Computed values

Calculations on LuYMg₂O₄F₂ (space group R3m) with HSE06+D3 yield a calculated E_gap of 5.32 eV.
With r²SCANh, we obtain for Ba2PdSe (space group R-3m) a calculated E_gap of 1.44 eV.
With DFT (PBEsol), we obtain for LaInSb (space group P4/nmm) a calculated E_gap of 0.00 eV.
Calculations on FeNi2Pt3 (space group Cmmm) with r2SCAN meta-GGA yield a calculated E_gap of 0.00 eV.
Calculations on Zn3BeTe4 (space group Pmn21) with HSE06 hybrid DFT yield a calculated E_gap of 2.63 eV.
Calculations on BaCaSmAgO₅ (space group Pmc2₁) with r2SCAN meta-GGA (remark: 4f levels left out) yield a calculated E_gap of 1.26 eV.
Calculations on Ba₂Sr₃V₃O₁₃ (space group P6₃/m) with r²SCAN+U yield a calculated E_gap of 1.99 eV.
Calculations on ZnBe₃Te₄ (space group I-42m) with r²SCAN+rVV10 yield a calculated E_gap of 2.32 eV.
Calculations on NaReO3 (space group P21/m) with r2SCAN meta-GGA yield a calculated E_gap of 0.00 eV.
With DFT (PBEsol), we obtain for Hf₆Ta₃Sn₄C₆ (space group P-3m1) a calculated E_gap of 0.00 eV.
Calculations on La₃Zn₃HfTaO₁₂ (space group Ia-3) with r2SCAN meta-GGA yield a calculated E_gap of 4.37 eV.
Calculations on Rb2HfTe3 (space group C2/m) with HSE06 hybrid DFT yield a calculated E_gap of 2.12 eV.
Calculations on Cu₄S₃ (space group P-3m1) (nonmagnetic calculation) with r2SCAN meta-GGA yield a calculated E_gap of 0.00 eV.
With HSE06 hybrid DFT, we obtain for Li2Y14IrO14I7Br12 (space group P-1) a calculated E_gap of 2.21 eV.
Calculations on KCaSb (space group P4/nmm) with HSE06 hybrid DFT yield a calculated E_gap of 2.20 eV.
Calculations on Zr₄Cu₄In₃Sn (space group P-43m) with r2SCAN meta-GGA yield a calculated E_gap of 0.00 eV.